DFT results

4H-SiC (P63mc), Mo on Si's site, 4H polytype, quasi-cubic (k) Si site, neutral, 2 unpaired electrons, 1e20 defects/cm³, averaged over directions by HSE06 (partly with r2SCAN force constants) + T-matrix and Boltzmann transport (remark: the same calculation in r2SCAN missed its lab check; leaves out scattering by the defect's spin or reorientation; from a small supercell, whose images affect the defect strongly) -> 300 K lattice thermal conductivity with phonon MFPs boundary-limited to 20 nm 26.5 W m-1 K-1, 300 K lattice thermal conductivity with phonon MFPs boundary-limited to 100 nm 57.1 W m-1 K-1, 300 K lattice thermal conductivity with phonon MFPs boundary-limited to 1000 nm 92.6 W m-1 K-1
hexagonal gallium nitride, B interstitial (Bᵢ), charge +3, no free-carrier scattering, 1e20 defects/cm³, averaged over directions by r2SCAN + T-matrix and Boltzmann transport (remark: this method missed its lab check on dopants that give free carriers; the defect's scattering is probably a little low) -> lattice thermal conductivity κL at 300 K with the defect modeled as a massless force-constant perturbation 69.0 W m-1 K-1
indium gallium zinc oxide (R3m), Na-for-In substitution (Na_In), ordered model, charge -2, no free-carrier scattering, 1e20 defects/cm³, averaged over directions by HSE06 (partly with r2SCAN force constants) + T-matrix and Boltzmann transport (remark: the same calculation in r2SCAN missed its lab check on dopants that give free carriers; the defect's scattering is probably a little low; the change in the bonds probably reaches beyond the atoms calculated; the real, disordered material conducts heat much less well) -> κ_lat at 300 K with the defect modeled as a pure force-constant perturbation 20.1 W m-1 K-1
β-gallium(III) oxide, S-for-O substitution (S_O), threefold (two octahedral Ga neighbors) O site, neutral, 1e20 defects/cm³, averaged over directions by r2SCAN + T-matrix and Boltzmann transport (remark: this method missed its lab check) -> lattice thermal conductivity at 300 K with defect scattering from the mass difference only 18.5 W m-1 K-1, κ_lat at 300 K with the defect modeled as a pure force-constant perturbation 17.5 W m-1 K-1
monoclinic HfO2 (P21/c), P on Hf's site, charge +1, P relaxed off the site, no free-carrier scattering, 1e20 defects/cm³, averaged over directions by PBEsol (partly with r2SCAN force constants) + T-matrix and Boltzmann transport (remark: the same calculation in r2SCAN missed its lab check on dopants that give free carriers; the defect's scattering is probably a little low; the host's anharmonic force constants fit less well than usual) -> κ_lat at 300 K with the defect modeled as a pure force-constant perturbation 8.65 W m-1 K-1
wurtzite beryllium oxide, Sb-for-Be substitution (Sb_Be), charge +1, no free-carrier scattering, 1e20 defects/cm³, averaged over directions by PBEsol (partly with r2SCAN force constants) + T-matrix and Boltzmann transport (remark: the same calculation in r2SCAN missed its lab check on dopants that give free carriers; the defect's scattering is probably a little low) -> κ_lat at 300 K with the defect modeled as a pure force-constant perturbation 126 W m-1 K-1
zinc-blende boron phosphide (F-43m), Ta-for-B substitution (Ta_B), charge +2, Ta relaxed off the site, no free-carrier scattering by PBEsol (partly with r2SCAN force constants) + T-matrix and Boltzmann transport (remark: the same calculation in r2SCAN missed its lab check on dopants that give free carriers; rough, as it's largely extrapolated to long waves; from a small supercell, whose images affect the defect strongly) -> lattice part of the thermal conductivity at 300 K with 1 × 10²¹ defects per cm³ 25.2 W m-1 K-1
wurtzite zinc oxide, F-for-O substitution (F_O), charge +1, no free-carrier scattering, averaged over directions by HSE06 (partly with r2SCAN force constants) + T-matrix and Boltzmann transport (remark: the same calculation in r2SCAN missed its lab check on dopants that give free carriers; the defect's scattering is probably a little low) -> κ_lat(300 K) at a defect concentration of 1×10¹⁷ cm⁻³ 54.1 W m-1 K-1, lattice thermal conductivity κL (300 K, 1e18 defects/cm³) 54.0 W m-1 K-1, 300 K lattice thermal conductivity at a defect density of 1E19 cm-3 52.8 W m-1 K-1, κ_latt(300 K) at a defect concentration of 1×10²⁰ cm⁻³ 44.7 W m-1 K-1, lattice part of the thermal conductivity at 300 K with 1 × 10²¹ defects per cm³ 25.7 W m-1 K-1